Calculated properties

1. anti-CdCl2-type cesium monoxide (0001) (#166): DFT-r2SCAN surface energy 0.03 J/m^2
2. MnPt2AsF3 (#2): r²SCAN+rVV10 D_calc 8.77 g/cm^3, ΔE vs. competing phases 70 meV/atom, energy of cohesion 4.76 eV per atom, electronic density of states at the Fermi level N(EF) 0.26 per eV per atom